Computed values

bulk GaSb (F-43m) in which 1.56% of the gallium sites are occupied by magnesium (impurity density 2.7×10²⁰ cm⁻³), periodic array of neutral dopants, at the undoped r2SCAN+rVV10 lattice, no spin-orbit coupling by TASK on r2SCAN geometries (remark: the same calculation in HSE06 missed its lab check) => increase in the optical gap ΔE_g,opt (undoped host, rigid bands, equal hole density) 0.322 eV, rigid-band optical mass of the undoped host at the same hole density 0.293 m0, unscreened plasma frequency ħω_p (rigid-band model of the undoped host, same hole density) 1.14 eV
crystalline InGaZnO4 (R3m) containing 7.7×10²⁰ cm⁻³ of substitutional W on 6.25% of the Zn positions, crystal with Ga and Zn in separate layers, periodic array of neutral dopants, at the undoped r2SCAN lattice, site symmetry 3m, no spin-orbit coupling by TASK on r2SCAN geometries (remark: the same calculation in HSE06 missed its lab check) => rigid-band blue shift of the absorption edge of the undoped host at the same electron density 1.362 eV, m*_opt (undoped host, rigid bands, same electron concentration) 0.507 m0, ħω_p (unscreened, undoped host in the RBA, equal electron density) 2.04 eV
GaAlAs2 (P-4m2) with Be on 12.5% of the Al sites (1.4×10²¹ cm⁻³), ordered alloy, periodic array of neutral dopants, at the undoped r2SCAN lattice, no spin-orbit coupling by LAK on r2SCAN geometries (remark: the same calculation in HSE06 missed its lab check) => optical band gap widening 0.267 eV, optical effective mass of the valence-band holes 0.520 m0, ħω_p 1.90 eV
bulk InSb (F-43m) in which 1.56% of the indium sites are occupied by zinc (impurity density 2.3×10²⁰ cm⁻³), periodic array of neutral dopants, at the undoped r2SCAN+rVV10 lattice, no spin-orbit coupling by TASK on r2SCAN geometries (remark: the same calculation in HSE06 missed its lab check) => increase in the optical gap ΔE_g,opt (undoped host, rigid bands, equal hole density) 0.271 eV, rigid-band optical mass of the undoped host at the same hole density 0.352 m0, unscreened plasma frequency ħω_p (rigid-band model of the undoped host, same hole density) 0.939 eV
InGaZnO4 (R3m) with Y on 11.1% of the Zn sites (1.4×10²¹ cm⁻³), crystal with Ga and Zn in separate layers, periodic array of neutral dopants, at the undoped r2SCAN lattice, no spin-orbit coupling by TASK on r2SCAN geometries (remark: the same calculation in HSE06 missed its lab check) => rigid-band blue shift of the absorption edge of the undoped host at the same electron density 1.265 eV, m*_opt (undoped host, rigid bands, same electron concentration) 0.476 m0, ħω_p (unscreened, undoped host in the RBA, equal electron density) 1.99 eV
ZnSe:I (F-43m, [I] = 1.4×10²¹ cm⁻³, 6.25% of the Se sublattice), periodic array of neutral dopants, at the undoped r2SCAN lattice, no spin-orbit coupling by TASK on r2SCAN geometries (remark: the same calculation in HSE06 missed its lab check) => rigid-band blue shift of the absorption edge of the undoped host at the same electron density 1.339 eV, m*_opt (undoped host, rigid bands, same electron concentration) 0.431 m0, ħω_p (unscreened, undoped host in the RBA, equal electron density) 2.10 eV
crystalline InGaZnO4 (R3m) containing 4.9×10²⁰ cm⁻³ of substitutional Sn on 4% of the Zn positions, crystal with Ga and Zn in separate layers, periodic array of neutral dopants, at the undoped r2SCAN lattice, no spin-orbit coupling by LAK on r2SCAN geometries (remark: the same calculation in HSE06 missed its lab check) => rigid-band blue shift of the absorption edge of the undoped host at the same electron density 1.119 eV, m*_opt (undoped host, rigid bands, same electron concentration) 0.417 m0, ħω_p (unscreened, undoped host in the RBA, equal electron density) 1.80 eV
InN:O (P6₃mc) with [O] = 8.9×10²⁰ cm⁻³ (2.78% of N sites), periodic array of neutral dopants, at the undoped r2SCAN lattice, no spin-orbit coupling by HSE06 on r2SCAN geometries (remark: this method missed its lab check) => rigid-band blue shift of the absorption edge of the undoped host at the same electron density 1.732 eV, m*_opt (undoped host, rigid bands, same electron concentration) 0.383 m0, ħω_p (unscreened, undoped host in the RBA, equal electron density) 1.79 eV
Zn2SnO4 (P4122) with substitutional F_O on 1.56% of O sites, 7.7×10²⁰ /cm³, periodic array of neutral dopants, site beside 3 Zn and 1 Sn, at the undoped r2SCAN lattice, site symmetry 1, no spin-orbit coupling by TASK on r2SCAN geometries (remark: the same calculation in HSE06 missed its lab check; another form is close in energy, and other methods may prefer it) => rigid-band blue shift of the absorption edge of the undoped host at the same electron density 0.881 eV, m*_opt (undoped host, rigid bands, same electron concentration) 0.416 m0, ħω_p (unscreened, undoped host in the RBA, equal electron density) 1.60 eV
wurtzite CdS (P63mc) with Br on 6.25% of the S sites (1.2×10²¹ cm⁻³), periodic array of neutral dopants, at the undoped r2SCAN+rVV10 lattice, no spin-orbit coupling by LAK on r2SCAN geometries (remark: the same calculation in HSE06 missed its lab check) => rigid-band blue shift of the absorption edge of the undoped host at the same electron density 1.521 eV, m*_opt (undoped host, rigid bands, same electron concentration) 0.508 m0, ħω_p (unscreened, undoped host in the RBA, equal electron density) 1.84 eV
Zn-doped Ge (Fd-3m, 3.12 at.% substitutional Zn, 1.4×10²¹ cm⁻³), periodic array of neutral dopants, at the undoped r2SCAN lattice, no spin-orbit coupling, conduction band edge taken at L by r²SCAN (remark: the same calculation in HSE06 missed its lab check) => increase in the optical gap ΔE_g,opt (undoped host, rigid bands, equal hole density) 1.310 eV, rigid-band optical mass of the undoped host at the same hole density 0.359 m0, unscreened plasma frequency ħω_p (rigid-band model of the undoped host, same hole density) 3.24 eV
GaSb:C (F-43m, [C] = 1.1×10²¹ cm⁻³, 6.25% of the Sb sublattice), periodic array of neutral dopants, at the undoped r2SCAN+rVV10 lattice, no spin-orbit coupling by LAK on r2SCAN geometries (remark: the same calculation in HSE06 missed its lab check) => optical band gap widening 0.159 eV, optical effective mass of the valence-band holes 0.376 m0, ħω_p 2.01 eV